Computed values

Compound, Symmetry, System, experiment, Theory, Remark, Computed bandgap energy [eV]
YCuO3, Pm-3m, on the lattice of LaCuO3, -, PBEsol, -, 0.00
Ge5SnS5Te, P3m1, -, -, BEEF-vdW, doubtful: the gap is so narrow that the bands may be crossed or inverted, 0.12
HfMn2As2, I4/mmm, "ε_biax = +1% in the (110) plane, all other strains zero", -, HSE06, -, 0.00
LiH4PCO3, P21/c, uniaxial strain ε = +1.2% along [010], -, r2SCANh, -, 7.34
CdFeC2O6, R-3, spin polarization neglected, -, PBEsol, -, 0.89
lutetium tantalate, I41/a, at 20 GPa, -, r²SCAN, -, 4.65
C10H8Cl2CuI2N2, P-1, -, -, HSE06+D3(BJ), -, 2.98
Sc2CoGaGe, C2/m, fixed Sc2CoSiGe cell, -, PBEsol, -, 0.00
Rh4NiCu5, P3m1, "biaxial ε_∥ = +1%, (0001) plane", -, HISS, -, 0.00
Sr2PtCoSi2, P-4m2, "ε_biax = +1.6% in the (001) plane, all other strains zero", -, PBEsol, -, 0.00
VSe3, Cmcm, at 1 GPa, -, LDA, -, 0.00
TlPtAsO6, P312, -, -, HSE06, -, 1.60
Pt4Ni3Sn, I4/mmm, "spin-polarized, FM", -, HISS, -, 0.00
scandium oxide, Pbca, -, Sc2O3 (Ia-3): band gap 6.0 eV (approximate), HSE06, -, 5.71
silica, Cc, sheared by +1.5% between the [010] and [001] axes, unstrained SiO2 (phase not stated): band gap 9.0 eV (300 K), HSE06, -, 7.41
ThZrTiO6, Cm, +1.6% uniaxial strain along [100], -, HSE06, -, 4.99
Rb2Na2Pb4SbAs3, Cm, -, -, HSE06, -, 0.61
BaB2O4, R3c, -, band gap 6.2 eV (direct), PBEsol, -, 4.86
Hf2TeSeH2Br2, Pm, -, -, r²SCAN, -, 1.88
LaZnPS, R-3m, -, -, B3PW91, -, 1.27
MgLaIrGe2, I-4m2, +2.4% uniaxial strain along [001], -, HSE06, -, 0.00
LiCa5Ag5Sn, Imm2, -, -, HSE06, -, 0.00
AgPb2GaS4, Pmn21, -, -, r²SCAN, -, 1.54
Pu2Rh2In, P4/mbm, sheared by +1.5% between the [110] and [001] axes, -, r²SCAN, -, 0.00